First-principles data

Compound & Symmetry & Case & Method & Remark & Average electron effective mass [m0] & experiment \\
\hline
GaAlN$_2$ & P3m1, no. 156 & -1% (11-20) biaxial strain & PBEsol+D3 & - & 0.24 & - \\
BeZn$_2$S$_3$ & P3m1, no. 156 & - & LDA & - & 0.41 & - \\
InAlN$_2$ & R3m, no. 160 & - & LDA & - & 0.14 & - \\
rock-salt CaSe & Fm-3m, no. 225 & - & PBEsol & - & 0.37 & - \\
GaAlP2 & P-4m2 & +2% biaxial strain in the (001) plane & LDA+SOC & - & 0.29 & - \\
InBPSb & R3m, no. 160 & - & PBEsol & - & 0.32 & - \\
B3 ZnO & - & - & PBE & - & 0.13 & ZnO (hexagonal (C6v), P63mc): electron mass 0.28 m_e (single crystal) \\
ScAlN$_2$ & R3m, no. 160 & -0.5% [1-100] uniaxial strain & PBE & doubtful & 1.86 & - \\
InAlP$_2$ & P-4m2, no. 115 & +1.6% (100) biaxial strain & PBE & doubtful & 0.16 & - \\
ScInAl$_2$N$_4$ & R3m, no. 160 & - & RPBE & - & 0.58 & - \\
hexagonal La$_2$O$_3$ & P-3m1, no. 164 & -2.4% [0001] uniaxial strain & LDA & - & 1.22 & - \\
cristobalite-type BAsO$_4$ & - & under 10 GPa pressure & mBJ & - & 0.81 & - \\
BP & P-6m2, no. 187 & - & rev-vdW-DF2 & - & 0.34 & BP (zincblende, F-43m): electron mass 0.67 m_e (300 K) \\
AlBN2 & P3m1 & -2.25% uniaxial strain along [1-100] & PBE+D4 & doubtful & 0.47 & - \\
BaCa$_2$Sb$_2$ & P-3m1, no. 164 & - & LDA & - & 0.48 & - \\
antifluorite Li$_2$Te & Fm-3m, no. 225 & +1.2% [111] uniaxial strain & PBEsol & - & 0.35 & - \\